Computed values

FeAsSe in Pmn21 | r²SCAN | magnetization M: 0.0 μB per atom
orthorhombic KOH·2H2O in Pmm2 | r2SCAN+rVV10 | volume: 8 Å^3/atom
cubic Co3AuN in Pm-3m | GGA-PBE | magnetization M: 0.9 μB per atom
KNiI4 in P-1 | GGA-PBE | D_calc: 4.45 g cm⁻³ | energy relative to competing phases: 75 meV atom⁻¹ | atomisation energy per atom: 2.31 eV per atom | total DOS at the Fermi energy: 0.58 per eV per atom
tetragonal NdSmMg2Ag4 in P4/mmm | GGA-PBE | D_calc: 7.10 g cm⁻³ | energy relative to competing phases: 1 meV atom⁻¹ | total DOS at the Fermi energy: 1.01 per eV per atom
Na2AuH3 in I-4m2 | r²SCAN | volume: 14 Å^3/atom
orthorhombic BaGa2Te4 in Cccm | r²SCAN | magnetization M: 0.0 μB per atom
cubic Ta3WRe4 in Im-3m | GGA-PBE | magnetization M: 0.0 μB per atom